ruthenium (Ru) (space group No. 194), exchange of a solute Ta atom with a neighboring Ru vacancy, 2.64 Å jump with fractional vector 0.33, 0.67, 0.5 | r2SCAN + a wind-force scattering model (remark: this method missed its lab check; its sign is often wrong in transition metals) | electron-wind parameter K = ρZ_wind for I ∥ jump vector, counted negative when the wind drives the atom along the electron flow: 117 μΩ-cm | wind-force parameter K = Z*w ρ for c-axis current (negative when the electron wind pushes the atom along the electron flow): 108 μΩ-cm | electron-wind coefficient K, wind effective charge times resistivity, for current perpendicular to c (negative for a force along the electron flow): 133 μΩ-cm
tungsten (W) (space group No. 229), exchange of a solute Mg atom with a neighboring W vacancy, 2.74 Å jump with fractional vector 0.5, 0.5, 0.5 | r2SCAN + a wind-force scattering model (remark: this method missed its lab check; the calculated sign isn't robust; its sign is often wrong in transition metals) | electron-wind parameter K = ρZ_wind for I ∥ jump vector, counted negative when the wind drives the atom along the electron flow: 1 μΩ-cm
copper (Cu) (space group No. 225), exchange of a solute Pd atom with a neighboring Cu vacancy, 2.53 Å jump with fractional vector 0, 0.5, 0.5 | LAK + a wind-force scattering model (remark: the same calculation in r2SCAN missed its lab check) | electron-wind parameter K = ρZ_wind for I ∥ jump vector, counted negative when the wind drives the atom along the electron flow: -108 μΩ-cm